In8RhLu2 in P4/mmm, #123 | r2SCAN meta-GGA | computed VBM–CBM gap: 0.0 eV
NiCaCs2F6 in Fm-3m, #225 | HSE06 hybrid DFT | computed VBM–CBM gap: 6.6 eV
GaHg2AgF6 in P-1, #2 | r2SCAN meta-GGA | computed VBM–CBM gap: 2.0 eV
Zn3Na2KSb3 in P-6m2, #187 | DD-r²SCANH with spin-orbit coupling | computed VBM–CBM gap: 1.3 eV